Y5AuTe4 (No. 87); PBEsol; lowest ω_opt(Γ) (< 0 if imaginary): 54.58 cm⁻¹
Hf2Mn3Fe (No. 194); r2SCAN+rVV10; ΔHf: -0.12 eV atom⁻¹
Nb2Cu (No. 129); PBEsol; atomic volume: 15.7 Å^3/atom
V5Si(100) slab (No. 65), 6.1 Å film; r2SCAN+D3(BJ); γ_surf: 3.23 J m⁻²
ScZrRuIr (No. 44); PBEsol; θD from elastic constants: 365.4 K
Mg3Y3CuSi2 (No. 189), lanthanum substituting for yttrium, 1 in 9; MACE-MPA-0 (machine-learned potential); energy of substitution: 0.21 eV
La2CoCuO6(11-20) slab (No. 148), 5.5 Å film; r2SCAN+rVV10; theoretical band gap Eg: 0.00 eV
La4PdPS2 (No. 10); HISS; θD from elastic constants: 279.4 K
Hf2S3, (010) slab, about 11 Å thick, with Te for the outermost S; LDA; density of states within about 0.2 eV of the Fermi energy: 0.389 states/eV per atom
ScIn4Ga3N8 (No. 8), cadmium substituting for indium (site 2 of 4), 1 in 8; AK13; theoretical largest Eg near the Fermi energy: 1.384 eV; theoretical energy separation between the highest filled and lowest empty states: 0.000 eV
RbRuF6, (11-20) film, about 8 Å thick, with Cl for the outermost F; HSE06; largest on-site spin moment: 1.830 μ_B
Ir4Zn5(110) slab (No. 139), 22.5 Å film; r2SCAN+SOC (remark: doubtful: it includes the strain energy of another functional's geometry); γ_surf: 2.38 J m⁻²
ordered Mg0.5Cd0.5Se (No. 8), silver substituting for cadmium (site 2 of 2), 1 in 8; PBEsol+D3(BJ) (remark: doubtful: the moment doesn't fit the electron count, so bands are partly filled on this k-mesh); total spin magnetic moment of the cell: 0.817 μ_B; largest on-site spin moment: 0.122 μ_B
PtTa2S4Se2 (No. 12); HSE06+D3(BJ) (remark: doubtful: it includes the strain energy of another functional's geometry); ΔHf: -0.99 eV atom⁻¹
SnGe8C(11-20) slab (No. 160), 7.9 Å film; PET-MAD-S 1.6 (machine-learned potential); γ_surf: 0.82 J m⁻²
wolframite-type MgMoO4, indium substituting for magnesium, 1 in 4; PBEsol (remark: doubtful: the moment doesn't fit the electron count, so bands are partly filled on this k-mesh); total spin magnetic moment of the cell: 0.621 μ_B; largest on-site spin moment: 0.223 μ_B